Computed values

Nb4SnC2P [P-6m2], 119Sn Mössbauer spectrum
functional: r2SCAN
Sn Mössbauer isomer shift with respect to CaSnO₃ or SnO₂: 2.00 mm/s
quadrupole splitting ΔE_Q of Sn: 2.20 mm/s
EFG tensor eigenvalue V_zz for Sn: -26.6 ×10²¹ V/m²
quadrupole asymmetry parameter for tin: 0.00

tetragonal In1 Sn2 Sr1 [No. 123], Sn-119 Mossbauer data
functional: r2SCAN
Sn Mössbauer isomer shift with respect to CaSnO₃ or SnO₂: 2.36 mm/s
quadrupole splitting ΔE_Q of Sn: 0.46 mm/s
EFG tensor eigenvalue V_zz for Sn: -5.57 ×10²¹ V/m²
quadrupole asymmetry parameter for tin: 0.00

hexagonal Pd3 Sn2 Sr1 [No. 191], Sn-119 Mossbauer data
functional: r2SCAN
Sn Mössbauer isomer shift with respect to CaSnO₃ or SnO₂: 1.71 mm/s
quadrupole splitting ΔE_Q of Sn: 1.27 mm/s
EFG tensor eigenvalue V_zz for Sn: -15.3 ×10²¹ V/m²
quadrupole asymmetry parameter for tin: 0.00

Ca3Rh4Sn2 [C2/m], 119Sn Mössbauer spectrum
functional: r2SCAN
Sn Mössbauer isomer shift with respect to CaSnO₃ or SnO₂: 1.69 mm/s
quadrupole splitting ΔE_Q of Sn: -1.75 mm/s
EFG tensor eigenvalue V_zz for Sn: 20.8 ×10²¹ V/m²
quadrupole asymmetry parameter for tin: 0.30

monoclinic Mn2 S4 Sn1 [No. 10], Sn-119 Mossbauer data
functional: r2SCAN
Sn Mössbauer isomer shift with respect to CaSnO₃ or SnO₂: 3.03 mm/s
quadrupole splitting ΔE_Q of Sn: -0.23 mm/s
EFG tensor eigenvalue V_zz for Sn: 2.59 ×10²¹ V/m²
quadrupole asymmetry parameter for tin: 0.68

Sn2AsSe [I41/amd], 119Sn Mössbauer spectrum
functional: r2SCAN+rVV10
Sn Mössbauer isomer shift with respect to CaSnO₃ or SnO₂: 3.04 mm/s
quadrupole splitting ΔE_Q of Sn: 0.81 mm/s
EFG tensor eigenvalue V_zz for Sn: -9.34 ×10²¹ V/m²
quadrupole asymmetry parameter for tin: 0.53

Pt7AlSn2 [I4/mmm], 119Sn Mössbauer spectrum
functional: r2SCAN
Sn Mössbauer isomer shift with respect to CaSnO₃ or SnO₂: 1.41 mm/s
quadrupole splitting ΔE_Q of Sn: 0.64 mm/s
EFG tensor eigenvalue V_zz for Sn: -7.78 ×10²¹ V/m²
quadrupole asymmetry parameter for tin: 0.00

rhombohedral Ca3 Cl8 Sn1 [No. 166], Sn-119 Mossbauer data
functional: r2SCAN+rVV10
Sn Mössbauer isomer shift with respect to CaSnO₃ or SnO₂: 4.39 mm/s
quadrupole splitting ΔE_Q of Sn: -0.38 mm/s
EFG tensor eigenvalue V_zz for Sn: 4.57 ×10²¹ V/m²
quadrupole asymmetry parameter for tin: 0.00